First-principles data

With HISS, we obtain for a regular O atom (as a self-trapping site) near the interface of amorphous HfO2 on amorphous SiO2 (4.6 Å into the amorphous HfO2 from interface 2, at a site bonded to 2 Hf) (remark: one site in one model; a metastable level in HSE06; the defect moves or rebonds away from this site; not converged with the cell's size; the same calculation in HSE06 missed its lab check) a transition level above valence band of amorphous HfO2 (+3/+2) of 1.36 eV and a transition level above valence band of amorphous HfO2 (+2/+1) of 1.68 eV.
Calculations on a Si vacancy with added 4 H near the interface of Si4O5N2 on Si(001) (3.4 Å into the Si from interface 1) with HSE06 (remark: one site in one model; shallow levels aren't counted) yield a stable charge across the gap of Si of 0.00 e.
Calculations on a freestanding 1.12-nm-thick (111)-oriented thin film of RuAl (space group Pm-3m) (13 atomic layers, both faces Al-terminated, with 6.5 O atoms/nm² adsorbed in an ordered layer on the top face, 300 K, current along [10-1]) with RPBE on rescaled r²SCAN geometries (remark: not checked against measurements) yield a ballistic conductance per width of 10.9 G₀/nm, a ballistic conductance per cross-sectional area of 0.742 ×10¹⁵ S/m², a ratio to the bulk's ballistic conductance per area of 0.559, a ratio to the bulk's conductivity (at the same constant relaxation time) of 0.301 and a ratio to the clean film's ballistic conductance (along the same crystal direction) of 1.06.
With r2SCAN, we obtain for P-doped ZnTe (F-43m, 5.6×10²⁰ cm⁻³, 3.12% of Te sites substituted) (periodic array of neutral dopants, at the undoped r2SCAN+rVV10 lattice, no spin-orbit coupling) (remark: not checked against measurements) a band velocity relative to the undoped band's (corrected for the array's band folding, at the Fermi surface) of 0.98, a spectral weight kept by the unfolded band (at the Fermi surface) of 97 %, a share of the band on P (at the Fermi surface) of 3.1 % and a share of the band on the replaced atom before doping (at the Fermi surface) of 2.6 %.